4H-SiC, P_Si-V_Si pair, 4H polytype, charge 0, spin 3/2, on the hexagonal site of Si and the quasi-cubic site of Si, about Cs symmetry, nucleus: C with 3 Si at 1.84 Å, 3.38 Å from the atom with the most spin, mean of 2 alike
functional: HSE06
¹³C isotropic hyperfine parameter a_iso: 43.4 MHz
¹³C anisotropic hyperfine parameter b (A∥ = a + 2b): 18.9 MHz
site spin magnetisation (Voronoi-cell integration): 0.655 electrons
PAW-sphere s spin population of the atom: 0.029 electrons
net p-electron spin within the atom's projector augmented-wave sphere: 0.324 electrons

C [Fd-3m], Cu on C's site, charge +1, spin 1, about C3v symmetry, nucleus: C with 3 C at 1.49 to 1.52 Å and 1 Cu at 1.79 Å, 1.79 Å from the atom with the most spin, mean of 3 alike
functional: r²SCAN on HSE06 geometries
remark: in a test radical the isotropic part was over 25% off the all-electron value
¹³C isotropic hyperfine parameter a_iso: 34.9 MHz
¹³C anisotropic hyperfine parameter b (A∥ = a + 2b): 21.7 MHz

alpha-quartz SiO2 [P3_221, No. 154], As_Si-C_O pair, charge 0, spin 1/2, about C1 symmetry, nucleus: C with 1 O at 1.35 Å, 1 Si at 1.85 Å and 1 As at 1.89 Å, part of the defect and with the most spin
functional: r²SCAN on HSE06 geometries
remark: in a test radical the isotropic part was over 25% off the all-electron value
¹³C isotropic hyperfine parameter a_iso: 141 MHz
¹³C anisotropic hyperfine parameter b (A∥ = a + 2b): 69.4 MHz